DFT results

Within DFT (r2SCAN), Na4SnSe4 (P-42_1c, tetragonal) is found to have a bulk elastic modulus of 22 GPa.
Within DFT (r2SCAN), Ni5Pt (Cmmm, orthorhombic) is found to have a G of 96 GPa and a tensile modulus of 252 GPa.
Within DFT (r2SCAN), CaVF5 (C2/c, monoclinic) is found to have a G of 33 GPa and a tensile modulus of 87 GPa.
A dilute Te dopant in Nb4AlC3 (P6_3/mmc, hexagonal) was studied in DFT (r2SCAN), where its C-site substitutional solution enthalpy of Te equals 6.15 eV, its E_sol(Te_C) at the solubility limit equals 6.85 eV and its Te_C defect relaxation volume ΔV_rel equals 19.0 Å3.
Within DFT (r2SCAN), TiMoN2(001) (Pmmn, orthorhombic) is found to have a surface energy per unit area of 2.20 J/m2.
Within DFT (r2SCAN), BaCaPb (Pnma, orthorhombic) is found to have a G of 19 GPa and a tensile modulus of 46 GPa.
The (010) surface of TaAsO4 (Pnna) was studied in DFT (r2SCAN) (remark: may be polar), where its surface energy per unit area equals 1.17 J/m2.
Nb3ZnN (Cmcm, orthorhombic) was studied in DFT (r2SCAN), where its ρ equals 8.24 g/cm^3, its energy relative to the most stable decomposition products equals 60 meV per atom, its E_coh equals 5.78 eV per atom and its density of states at the Fermi level equals 0.44 per eV per atom.
Within DFT (r2SCAN), a dilute Sb dopant in TiNbC2 (R-3m, rhombohedral) is found to have an enthalpy of solution of Sb of 5.13 eV, a dissolution energy of antimony at saturation of 5.13 eV and a relaxation volume of the Sb solute of 4.2 Å3.
Within hybrid DFT (HSE06), Tl2Ti4O9 (C2/m, monoclinic) is found to have a calculated Eg^dir of 4.06 eV.
Li2PdSn(111) (F-43m, cubic) was studied in DFT (r2SCAN) (remark: on the first side of (111), S next to Li, H to Pd), where its H2S dissociation barrier relative to the adsorbed molecule at the r2SCAN level equals 0.08 eV.
cubic spinel CdIn2O4 was studied in DD-r2SCANH with spin-orbit coupling, where its bandgap difference (lowest direct − fundamental, DD-r2SCANH) equals 0.08 eV.
Ta2MoS6 (Cm, monoclinic) was studied in r2SCAN+rVV10, where its highest magnetic moment on any atom equals 0.36 Bohr magnetons, its magnetisation μ0M equals 0.00 T, its abs((N_↑ − N_↓)/(N_↑ + N_↓)) at EF equals 0.00 % and its ferromagnetic stabilization energy relative to the lowest competing magnetic order equals -6 meV per magnetic atom.
A dilute Au solute in FeCo4 (I4/m) was studied in DFT (r2SCAN), where its enthalpy of solution of Au equals 0.95 eV, its dissolution energy of gold at saturation equals 0.95 eV and its relaxation volume of the Au solute equals 7.0 Å3.
Within DFT (r2SCAN), ErPdSb(310) (F-43m, cubic) is found to have a surface energy per unit area of 1.30 J/m2.
K8NaAg7Bi8Cl40(51-2) (C2, monoclinic) was studied in DFT (r2SCAN), where its surface energy per unit area equals 0.14 J/m2.